First-principles data

When SnRhDy (P-62m) is calculated with DFT-r2SCAN, the Vzz at the Sn nucleus is -8.09 ×10²¹ V/m² and the EFG asymmetry parameter η at the Sn site is 0.52.
When NaV2O5 (Pmmn) is calculated with r²SCAN+U, the hydrostatic pressure coefficient of the energy gap is 16.9 meV/GPa, the theoretical change in band gap per unit volumetric strain is -0.65 eV, the theoretical hydrostatic deformation potential of the lowest direct gap (dE/d ln V) is -0.67 eV, the d ln M/d ln V is 0.29 and the bulk modulus is 38.8 GPa.
When Ag3PuCl8 (C2/m) is calculated with r²SCAN+rVV10, the mean Bader effective charge QB of Ag is 0.71 e, the mean Bader effective charge QB of Pu is 2.24 e and the mean Bader effective charge QB of Cl is -0.55 e.
We ran DFT-r2SCAN on RaNaBO3 (C2/m) and found that its r2SCAN Eg w/o SOC is 4.25 eV.
We ran DFT-r2SCAN on Ti2CoPt9 (P4/mmm) and found that its heat of formation is -0.68 eV/atom.
When MgTeO3·6H2O (R3) is calculated with DFT-HSE06, the theoretical minimum direct energy gap is 5.88 eV, the bandgap calculated with spin–orbit coupling (SOC) is 5.69 eV and the theoretical min. direct gap (incl. SOC) is 5.73 eV.
When Sc4AgGa2Al (R-3m) is calculated with DFT-r2SCAN, the mean Bader effective charge QB of Sc is 1.41 e, the mean Bader effective charge QB of Ag is -1.42 e, the mean Bader effective charge QB of Ga is -1.46 e and the mean Bader effective charge QB of Al is -1.31 e.
When NiMgLa2O6 (C2/m) is calculated with r²SCAN+U, the b-axis electron effective mass is 1.2 m_0, the effective electron mass at 7° to the a* axis is 1.3 m_0 and the effective electron mass at 7° to the c direction is 1.4 m_0.
We ran DFT-r2SCAN on VNiRh2 (R-3m) and found that its d ln M/d ln V is 11.1 and its bulk modulus is 237 GPa.
When AuLa2As2O (C2/m) is calculated with r²SCAN shifted to the HSE06 gap, the refractive index extrapolated to infinite wavelength is 3.70, the electronic dielectric constant is 13.7, the refractive index at a wavelength of 589 nm is 3.97, the double refraction at long wavelengths is 0.809, the birefringence Δn at 589 nm is 0.693 and the lowest photon energy with direct absorption coefficient α_dir ≥ 1 μm⁻¹ is 0.89 eV.
We ran DFT-r2SCAN on V7Ti5 (P-3m1) and found that its number of electrons in occupied 3d states per Ti atom is 2.9, its barycentre of the filled part of the Ti 3d band referenced to the Fermi energy is -0.97 eV, its number of electrons in occupied 3d states per V atom is 4.0 and its barycentre of the filled part of the V 3d band referenced to the Fermi energy is -1.30 eV.
When Re2MgBa3O9 (P-3m1) is calculated with DFT-r2SCAN, the electron effective mass in the ab plane is 1.2 m_0 and the electron mass parallel to the c-axis is 2.0 m_0.
We ran DFT-r2SCAN on BiLa2H2I (P-3m1) and found that its r2SCAN Eg w/o SOC is 1.28 eV.
When Co3Ce2Si5 (Ibam) is calculated with DFT-r2SCAN, the orbital-resolved DOS at EF for Ce 5d (eV⁻¹ per Ce atom) is 0.16, the orbital-resolved DOS at EF for Ce 4f (eV⁻¹ per Ce atom) is 0.80, the orbital-resolved DOS at EF for Co 3d (eV⁻¹ per Co atom) is 0.30 and the orbital-resolved DOS at EF for Si 3p (eV⁻¹ per Si atom) is 0.11.
We ran r²SCAN+rVV10 on Ga2Zn3Te6 (C2) and found that its elastic stiffness C11 is 67.9 GPa, its elastic stiffness C12 is 29.9 GPa, its elastic stiffness C13 is 21.2 GPa, its elastic stiffness C22 is 60.4 GPa, its elastic stiffness C23 is 32.9 GPa and its elastic stiffness C33 is 76.4 GPa.
We ran DFT-r2SCAN on MgCoSi3 (Cmmm) and found that its wavelength of the reflectance dip is 480 nm and its reflectance at the local minimum of the reflection spectrum is 42 %.